Within r2SCAN+rVV10 shifted to the HSE06 gap, ZrGeF6 (space group P2/c) is found to have a refractive index at long wavelengths of 1.68, an electronic permittivity of 2.83, a refractive index at 589 nm of 1.71, a birefringence at long wavelengths of 0.053, a birefringence at 589 nm of 0.058 and a Abbe number of 44.